Computed values

Compound, Case, Functional, Remark, Result
an isolated pair of neutral V and Sr atoms, "lowest electronic state found, relative to the separate atoms", scalar-relativistic LDA, not checked against measurements, pair interaction energy at an interatomic distance of 0.25 Å 9152.7 eV; pair interaction energy at an interatomic distance of 0.3 Å 6035.6 eV; pair interaction energy at an interatomic distance of 0.35 Å 4128.5 eV; pair interaction energy at an interatomic distance of 0.4 Å 2826.8 eV; pair interaction energy at an interatomic distance of 0.45 Å 2007.0 eV; pair interaction energy at an interatomic distance of 0.5 Å 1474.3 eV
an isolated pair of neutral B and Hf atoms, "lowest electronic state found, relative to the separate atoms", scalar-relativistic Hartree-Fock, not checked against measurements, pair interaction energy at an interatomic distance of 0.45 Å 774.4 eV; pair interaction energy at an interatomic distance of 0.5 Å 564.2 eV; pair interaction energy at an interatomic distance of 0.6 Å 318.4 eV
isolated neutral Br–Mo atom pair, "lowest-lying state found, measured from the free-atom dissociation limit", scalar-relativistic ωB97M-V, not checked against measurements, pair interaction energy at an interatomic distance of 0.7 Å 702.8 eV; pair interaction energy at an interatomic distance of 0.8 Å 438.2 eV; pair interaction energy at an interatomic distance of 0.9 Å 281.3 eV; pair interaction energy at an interatomic distance of 1 Å 182.5 eV; pair interaction energy at an interatomic distance of 1.1 Å 118.8 eV; pair interaction energy at an interatomic distance of 1.2 Å 77.38 eV
an isolated pair of neutral Mo and Hf atoms, "lowest electronic state found, relative to the separate atoms", scalar-relativistic PBE0, "not checked against measurements; lacks spin-orbit coupling, which matters here", pair interaction energy at an interatomic distance of 1.8 Å 0.437 eV; pair interaction energy at an interatomic distance of 2 Å -1.982 eV; pair interaction energy at an interatomic distance of 2.2 Å -2.251 eV
isolated neutral Nb–Re atom pair, "lowest-lying state found, measured from the free-atom dissociation limit", scalar-relativistic r2SCAN, not checked against measurements, pair interaction energy at an interatomic distance of 0.8 Å 621.8 eV; pair interaction energy at an interatomic distance of 0.9 Å 367.5 eV; pair interaction energy at an interatomic distance of 1 Å 218.0 eV
isolated neutral Al–Sc atom pair, "lowest-lying state found, measured from the free-atom dissociation limit", scalar-relativistic LDA, not checked against measurements, pair interaction energy at an interatomic distance of 1 Å 72.16 eV; pair interaction energy at an interatomic distance of 1.1 Å 46.83 eV; pair interaction energy at an interatomic distance of 1.2 Å 29.75 eV; pair interaction energy at an interatomic distance of 1.3 Å 19.00 eV; pair interaction energy at an interatomic distance of 1.4 Å 12.22 eV; pair interaction energy at an interatomic distance of 1.5 Å 7.888 eV
isolated neutral Mn–Ga atom pair, "lowest-lying state found, measured from the free-atom dissociation limit", scalar-relativistic PBE0, not checked against measurements, pair interaction energy at an interatomic distance of 2 Å 0.705 eV; pair interaction energy at an interatomic distance of 2.2 Å -0.190 eV
isolated neutral Li–Cr atom pair, "lowest-lying state found, measured from the free-atom dissociation limit", scalar-relativistic r2SCAN, not checked against measurements, pair interaction energy at an interatomic distance of 0.07 Å 9108.7 eV; pair interaction energy at an interatomic distance of 0.1 Å 5382.8 eV; pair interaction energy at an interatomic distance of 0.125 Å 3792.6 eV; pair interaction energy at an interatomic distance of 0.15 Å 2810.2 eV; pair interaction energy at an interatomic distance of 0.2 Å 1679.9 eV; pair interaction energy at an interatomic distance of 0.25 Å 1064.8 eV